At the PET-OMAD-S (machine-learned potential) level, the (11-20) facet of rhombohedral ordered InP0.25Sb0.75 (space group R3m, no. 160) (9.0 Å thin film) shows a surface energy of 0.40 J/m^2.
At the HSE06 level, orthorhombic ordered Ba0.25Sr0.75O (space group Cmmm, no. 65) shows a calculated widest gap in the density of states around EF of 4.164 eV and a calculated electronic gap between occupied and empty levels of 4.164 eV.
At the vdW-DF3-opt2 level, an atomically thin sheet of monoclinic Ge2ZrF8 (space group C2/m, no. 12) (2 ML) shows an ionization potential of 7.28 eV.
At the r²SCAN level, rhombohedral Cu2NiCo4 (space group R-3m, no. 166) shows a magnetic moment per atom of 1.08 Bohr magnetons per atom.
At the LDA level, the (101) facet of tetragonal PtTa (space group P4/mmm, no. 123) (18.4 Å thin film) shows a density of states N(E) averaged over approximately EF ± 0.2 eV of 0.714 states/eV per atom.
According to rVV10, Ag substituting for As (6-fold site) in α-As2Te3 (space group C2/m) (1 in 12) (remark: doubtful: it relaxed to a cell whose proportions differ from the given one's by over 8%) has an energy of substitution of 0.55 eV.
According to SevenNet-0+D3(BJ) (machine-learned potential), an atomically thin sheet of kermesite (Sb2OS2) (layer count 1) (remark: doubtful) has a cleaving energy of 0.46 J/m^2.
At the SG4 level, the (110) surface of Ti6C3N2 (space group C2/m) (13.0 Å film) shows a density of states N(E) averaged over approximately EF ± 0.2 eV of 0.465 states/eV per atom.